Hf2Pt3Zn [P4mm] by r2SCAN => shortest Hf–Pt distance 2.70 Å, shortest Pt–Zn distance 2.73 Å
NbVW2 [F-43m] by r2SCAN => mean Bader effective charge Q_B of Nb 0.57 e, mean Bader effective charge Q_B of V 0.69 e, mean Bader effective charge Q_B of W -0.63 e
BiCuS2 [Pm] by r2SCAN => 44 component of the elastic stiffness tensor in Voigt notation 15.6 GPa, 55 component of the elastic stiffness tensor in Voigt notation 27.8 GPa, 66 component of the elastic stiffness tensor in Voigt notation 4.9 GPa, 15 component of the elastic stiffness tensor in Voigt notation -13.0 GPa, 25 component of the elastic stiffness tensor in Voigt notation -9.9 GPa, 35 component of the elastic stiffness tensor in Voigt notation -2.1 GPa
YSc [C2/m] by r2SCAN => V/N 29.0 Å³/atom
PtCu4Au4 [I4/mmm] by r2SCAN => 5d-projected local density of states at the Fermi level per eV per platinum atom 0.22, 3d-projected local density of states at the Fermi level per eV per copper atom 0.11, 5d-projected local density of states at the Fermi level per eV per gold atom 0.073
Sr3LaTe4 [Cmmm] by r2SCAN+rVV10 => 5d orbital population per La atom (occupied states) 2.1, 4f orbital population per La atom (occupied states) 0.2, lanthanum 4f band centre (filled states only, Fermi level at zero) -2.78 eV, 5s orbital population per Te atom (occupied states) 1.8, tellurium 5s band centre (filled states only, Fermi level at zero) -12.11 eV, 5p orbital population per Te atom (occupied states) 5.1
SrTiN2 [P4/nmm] by r2SCAN => effective mass of electrons 0.34 mₑ
La2Zn5Sn [Cmcm] by r2SCAN => DOS(E_F) (with SOC) 0.47 per eV per atom
WMo2S6 [P3m1] by r2SCAN+rVV10 => m_h* (ab plane) 0.78 mₑ, m_h* along c 1.2 mₑ
Cr2MnSi6 [C222] by r2SCAN => V_zz at the Cr nucleus -1.87 ×10²¹ V/m², asymmetry parameter η of the Cr EFG tensor 0.75, abs(C_Q) for Cr 6.77 MHz, highest nuclear quadrupole resonance frequency of chromium 3.68 MHz, V_zz at the Mn nucleus 2.18 ×10²¹ V/m², asymmetry parameter η of the Mn EFG tensor 0.01
LiScTl2 [P4/mmm] by r2SCAN => R(450 nm) 58 %, R(550 nm) 62 %, R(633 nm) 64 %, R(650 nm) 64 %
C11H8FN3O [Pc] by r2SCAN with spin–orbit coupling => VB spin splitting 0.00 meV, spin splitting of the conduction band 0.00 meV
Hf2Sn [Cmmm] by r2SCAN => average Bader volume of Hf 18.6 Å^3, average Bader volume of Sn 27.4 Å^3
LiCaP3O9 [P-1] by r2SCAN => 3p orbital population per P atom (occupied states) 1.1, mean energy of the filled phosphorus 3p states measured from the valence band edge -5.46 eV, 2p orbital population per O atom (occupied states) 5.1, mean energy of the filled oxygen 2p states measured from the valence band edge -2.66 eV
Y3Ga2Si2 [C2/m] by r2SCAN => L* (CIELAB colour) 72, a* 2, CIE 1976 b* coordinate -2, CIE 1976 a,b chroma 3
FeNiRhPd [Pmmm] by r2SCAN => 44 component of the elastic stiffness tensor in Voigt notation 115 GPa, 55 component of the elastic stiffness tensor in Voigt notation 133 GPa, 66 component of the elastic stiffness tensor in Voigt notation 151 GPa